First-principles data

[DFT (r2SCAN)] Co2ZrSi2 (I4/mmm): lattice constant a = 3.721 Å, lattice constant c = 9.596 Å, density = 6.632 g/cm³, mean distance to the nearest neighbour = 2.357 Å, mean distance from Si to its 5 nearest neighbours = 2.251 Å
[PET-OMat-S (machine-learned potential)] tetragonal Ge1 S2 (I-42d, tetragonal): bulk modulus = 21 GPa [experiment: Ge1 S2 (amorphous): bulk modulus 13.5 GPa]
[hybrid DFT (HSE06)] tetragonal Al2 Cu1 Ru2 (I4mm, tetragonal) (remark: doubtful: it includes the strain energy of another functional's geometry): formation energy = -0.44 eV/atom
[mBEEF] Ag4Si2TeSSe4 (Pmc21), 2 + 2 superlattice: onset of strong absorption (10 per μm) = 2.350 eV, reflectance at 589 nm = 26.39 %, refractive index at 589 nm = 3.099, extinction coefficient at 589 nm = 0.197, refractive index at 193 nm = 1.984, extinction coefficient at 193 nm = 1.534